monoclinic zirconium oxide [P2₁/c, no. 14], La_Zr-La_Zr pair, charge -1, spin 1/2, about C1 symmetry, nucleus: Zr with 7 O at 2.07 to 2.20 Å, 2.18 Å from the atom with the most spin
functional: HSE
remark: this charge is never the stable one; the isotropic part lacks core polarization
axial hyperfine parameter b of ⁹¹Zr (defined by A∥ = a + 2b): -0.60 MHz